First-principles data

Sc6Se3Te2O in C2/m was studied in DFT-r2SCAN, where its D_calc equals 5.199 g cm⁻³, its mean NN distance equals 2.548 angstrom, its lattice constant a equals 6.776 angstrom, its lattice parameter b equals 11.84 angstrom, its length of lattice vector c equals 6.592 angstrom and its ∠(a, c) of the conventional cell equals 110.0 degrees. Within B3PW91, beryllium selenide (BeSe) in P-3m1 is found to have a calculated bandgap of 4.26 eV. In experiments on BeSe (F-43m), the band gap is 4.0 eV. KMgZnBO3Br2 in R3 was studied in DFT-r2SCAN, where its ε(0) equals 4.5. YZrCu in P4/nmm was studied in DFT-PBEsol, where its lowest zone-center optical phonon frequency (negative if imaginary) equals 94.38 cm-1. Ba2Ag6SnPb in Amm2 was studied in DFT-r2SCAN, where its D_calc equals 7.828 g cm⁻³, its mean NN distance equals 2.926 angstrom, its lattice constant a equals 6.912 angstrom, its lattice parameter b equals 7.108 angstrom, its length of lattice vector c equals 10.78 angstrom and its mean interatomic distance between tin and its 5 nearest neighbouring atoms equals 2.745 angstrom. Na2SnGeI6 in R3 was studied in DFT-HSE06 (remark: doubtful: this method may have relaxed the cell to another structure than the given one), where its calculated lowest direct bandgap equals 2.673 eV. Within DFT-r2SCAN, LaNi in R-3m is found to have a D(E) averaged from about 0.2 eV below to about 0.2 eV above E_F of 1.148 states/eV per atom and a mean carrier speed at the Fermi energy of 2.638 10⁵ m/s. In2ICl in C2/m was studied in DFT-r2SCAN (remark: doubtful: it relaxed to a cell whose proportions differ from the given one's by over 8%), where its formation enthalpy equals -0.78 eV atom⁻¹. RbK3S2 in P-4m2 was studied in DFT-HSE06 (remark: without LO-TO splitting), where its highest phonon wavenumber at q = 0 (without LO–TO splitting) equals 186 cm-1. Ni6FeSb in Cmmm was studied in DFT-r2SCAN (remark: without LO-TO splitting), where its highest phonon wavenumber at q = 0 (without LO–TO splitting) equals 286 cm-1. L10 AuCu in P4/mmm (-1% uniaxial strain along [100]) was studied in DFT-HSE06 (remark: without LO-TO splitting), where its highest phonon wavenumber at q = 0 (without LO–TO splitting) equals 185 cm-1. RaSnF6 in R-3 was studied in r²SCAN+D3(BJ), where its lowest zone-center optical phonon frequency (negative if imaginary) equals 89.60 cm-1, its average high-frequency dielectric constant equals 2.342, its mean long-wavelength refractive index equals 1.530 and its birefringence Δn (n_e − n_o) equals 0.029.